{"formula": "wurtzite CoO(0001) with 5.7 bridging OH per nm² (a model of native cobalt oxide)", "case": "reaction [C4H9O3P]* + Hf(NMe2)4 → NMe2* + [C4H9O3P]Hf(NMe2)3* (Hf(NMe2)4 = tetrakis(dimethylamido)hafnium) at a full inhibitor layer of butylphosphonic acid (bound by BuPO3H2 → PC4H10O3* + H*; 2.8 per nm²), less one molecule per cell,, surface cell area 1.40 nm²", "xc": "rev-vdW-DF2//r2SCAN+rVV10", "remark": "not checked against measurements; from a constrained structure, not a true saddle; this method nearly closes the oxide's gap", "energy of the transition state with respect to the separated reactants [eV]": 0.11}
{"formula": "a-MoO3 with 4.1 OH/nm² (Mo native oxide model)", "case": "reaction [C2H5O]* + HfCl4 → Cl* + [C2H5O]HfCl3 at a full inhibitor layer of ethanol (bound by EtOH + OH* → C2H5O* + H2O; 3.4 per nm²), surface cell area 1.46 nm²", "xc": "rev-vdW-DF2//r2SCAN+rVV10", "remark": "not checked against measurements; one patch of a glass that a learned potential made", "reaction energy to the adsorbed products, relative to the separated reactants [eV]": -0.74, "energy of the separated products relative to the separated reactants [eV]": 0.05}
{"formula": "clean ruthenium (0001) surface", "case": "reaction Hf(OtBu)4 → Hf(OtBu)3* + OtBu* (Hf(OtBu)4 = tetrakis(tert-butoxo)hafnium) at a full inhibitor layer of (dimethylamino)trimethylsilane (bound by SiMe3(NMe2) → SiC5H14N* + ½ H2; 1.9 per nm²), lateral cell area 1.57 nm², under 10 Pa of gas", "xc": "transition-state theory on rev-vdW-DF2//r2SCAN+rVV10", "remark": "not checked against measurements; from a constrained structure, not a true saddle; the inhibitors move aside, over an unknown barrier; with estimated vibrations", "lg(k/s⁻¹) for the reaction starting from the adsorbed state, 250 °C": -19.3}
{"formula": "clean TiN(100) surface", "case": "reaction MoCl5 → MoCl4* + Cl* at a full inhibitor layer of octylphosphonic acid (bound by OctPO3H2 → PC8H18O3* + ½ H2; 5.0 per nm²), less one molecule per cell,, surface cell area 1.78 nm²", "xc": "rev-vdW-DF2//r2SCAN+rVV10", "remark": "not checked against measurements; an unconfirmed saddle; the adsorbed precursor is ionized, so this holds only at about one per cell", "activation energy from the adsorbed state [eV]": 0.70}
{"formula": "W(110) with a (2×1) overlayer of 0.5 ML O in threefold hollow sites", "case": "reaction [C4H9S]* + Hf(NMe2)4 → NMe2* + [C4H9S]Hf(NMe2)3 (Hf(NMe2)4 = tetrakis(dimethylamido)hafnium) at a full inhibitor layer of butanethiol (bound by BuSH → C4H9S* + ½ H2; 5.3 per nm²), less one molecule per cell,, lateral cell area 1.70 nm², under 10 Pa of gas", "xc": "transition-state theory on optB88-vdW//r2SCAN+rVV10", "remark": "not checked against measurements; from a constrained structure, not a true saddle; the reference layer relaxed to a lower form; with estimated vibrations", "lg(k/s⁻¹) for the reaction starting from the adsorbed state, 250 °C": -23.8}
{"formula": "amorphous SiO2 with 4.1 OH per 100 Å² of surface", "case": "reaction O-H* + TiBr4 → O-TiBr3* + HBr at a full inhibitor layer of (dimethylamino)trimethylsilane (bound by SiMe3(NMe2) + H* → SiC3H9* + C2H7N; 2.8 per nm²), less one molecule per cell,, surface cell area 1.45 nm²", "xc": "HSE06-D3(BJ)//r2SCAN+rVV10", "remark": "not checked against measurements; one patch of a glass that a learned potential made; the slab has a lower form", "energy of the transition state with respect to the separated reactants [eV]": 0.14, "activation energy from the adsorbed state [eV]": 0.87, "ΔE‡ shift of the TS level by the inhibitor (inhibited − uninhibited, best site on each) [eV]": 0.48, "reaction energy to the adsorbed products, relative to the separated reactants [eV]": -0.33, "energy of the separated products relative to the separated reactants [eV]": 0.03}
{"formula": "clean copper (100) surface", "case": "bis(ethylcyclopentadienyl)ruthenium adsorbed, lateral cell area 1.01 nm², under 10 Pa of gas", "xc": "transition-state theory on r2SCAN+rVV10", "remark": "crowded by its periodic images", "lg θeq for molecular adsorption at 250 °C, with no reactions considered": -2.0}
{"formula": "hydroxylated wurtzite ZnO(0001) (5.6 bridging OH/nm²)", "case": "reaction C6H6N* + H* → aniline at a full inhibitor layer of aniline (bound by aniline + OH* → C6H6N* + H2O; 4.9 per nm²), surface cell area 1.44 nm²", "xc": "transition-state theory on HSE06-D3(BJ)//r2SCAN+rVV10", "remark": "r2SCAN+rVV10 missed its lab check on layers' densities and losses; the initial surface has a lower form; the polar slab has an unscreened field", "Arrhenius activation energy for the forward reaction (250 °C) [eV]": 1.86, "log10 k_fwd (k_fwd in s⁻¹) at 250 °C": -4.9}
{"formula": "amorphous HfO2 with 6.7 OH per 100 Å² of surface", "case": "reaction Hf(NMe2)4 → HfC8H24N4(H)* (in which the surface's O-H bond parts, with what it took from the surface in brackets; Hf(NMe2)4 = tetrakis(dimethylamido)hafnium) at a full inhibitor layer of butyl(dimethylamino)dimethylsilane (bound by SiMe2(nBu)(NMe2) + H* → SiC6H15* + C2H7N; 2.5 per nm²), less one molecule per cell,, lateral cell area 1.19 nm², under 10 Pa of gas", "xc": "transition-state theory on r2SCAN+rVV10", "remark": "not checked against measurements; one patch of a glass that a learned potential made; with estimated vibrations", "lg(A/s⁻¹) for the forward reaction of the adsorbed reactant, T = 250 °C": 13.2, "lg(k/s⁻¹) for the reaction starting from the adsorbed state, 250 °C": 11.7}
{"formula": "amorphous Si3N4 surface with 4.3 NH2 nm⁻² and 4.3 NH nm⁻²", "case": "H2O adsorbed on a full inhibitor layer of butanoic acid (bound by nPrCOOH + NH2* → C4H7O2* + NH3; 4.3 per nm²), surface cell area 1.16 nm²", "xc": "transition-state theory on rev-vdW-DF2//r2SCAN+rVV10", "remark": "r2SCAN+rVV10 missed its lab check on layers' densities and losses; one patch of a glass that a learned potential made; the slab has a lower form", "Arrhenius activation energy of molecular desorption at 250 °C [eV]": 0.50, "base-10 logarithm of the rate constant for desorption of the intact molecule in s⁻¹ at 150 °C": 10.0, "base-10 logarithm of the rate constant for desorption of the intact molecule in s⁻¹ at 250 °C": 11.1, "base-10 logarithm of the rate constant for desorption of the intact molecule in s⁻¹ at 350 °C": 11.9, "base-10 logarithm of the rate constant for desorption of the intact molecule in s⁻¹ at 450 °C": 12.4}
{"formula": "clean platinum (111) surface", "case": "reaction Hf(NMe2)4 → Hf(NMe2)3* + NMe2* (Hf(NMe2)4 = tetrakis(dimethylamido)hafnium) at a full inhibitor layer of butanal (bound by butanal → C4H7O* + ½ H2; 5.4 per nm²), lateral cell area 1.67 nm², under 10 Pa of gas", "xc": "transition-state theory on r2SCAN+rVV10", "remark": "not checked against measurements; from a constrained structure, not a true saddle; the reference layer relaxed to a lower form; with estimated vibrations", "lg(A/s⁻¹) for the forward reaction of the adsorbed reactant, T = 250 °C": 7.9, "lg(k/s⁻¹) for the reaction starting from the adsorbed state, 250 °C": -24.8}
{"formula": "Si(100)-(2×1), with one H on each dimer atom, carrying the product of MoOCl4 → MoOCl3* + Cl* (opening one of the surface's Si-Si bonds)", "case": "H2 adsorbed, 1.18 nm² cell", "xc": "transition-state theory on HSE06-D3(BJ)//r2SCAN+rVV10", "remark": "not checked against measurements; the precursor's own reaction is doubtful", "base-10 logarithm of the rate constant for desorption of the intact molecule in s⁻¹ at 150 °C": 12.8, "base-10 logarithm of the rate constant for desorption of the intact molecule in s⁻¹ at 250 °C": 12.8, "base-10 logarithm of the rate constant for desorption of the intact molecule in s⁻¹ at 350 °C": 12.7, "base-10 logarithm of the rate constant for desorption of the intact molecule in s⁻¹ at 450 °C": 12.7}
{"formula": "clean molybdenum (110) surface", "case": "reaction MoF6 → MoF4* + F* + F* at a full inhibitor layer of butanal (bound by butanal → C4H7O* + ½ H2; 5.9 per nm²), surface cell area 1.54 nm²", "xc": "r2SCAN+rVV10", "remark": "not checked against measurements; the inhibitors move aside, over an unknown barrier", "reaction energy to the adsorbed products, relative to the separated reactants [eV]": -2.98}
{"formula": "bare W-terminated WC(0001)", "case": "reaction HfCp(NMe2)3 → Hf(NMe2)3* + C5H5* (HfCp(NMe2)3 = (cyclopentadienyl)tris(dimethylamido)hafnium), surface cell area 0.88 nm²", "xc": "rev-vdW-DF2//r2SCAN+rVV10", "remark": "r2SCAN+rVV10 missed its lab check on barriers; a higher saddle may lie on the way; crowded by its periodic images", "activation energy from the adsorbed state [eV]": 1.42, "energy of the transition state with respect to the separated reactants [eV]": -1.73}
{"formula": "amorphous Al2O3 with adsorbed O-Co(CO)2* (OH density 7.2 per nm²) from the reaction of CpCo(CO)2 with O-H* that releases cyclopentadiene", "case": "H2 adsorbed, lateral cell area 1.11 nm², under 10 Pa of gas", "xc": "transition-state theory on ωB97M-V//r2SCAN+rVV10", "remark": "not checked against measurements; one patch of a glass that a learned potential made; the slab has a lower form", "lg θeq for molecular adsorption at 250 °C, with no reactions considered": -8.1}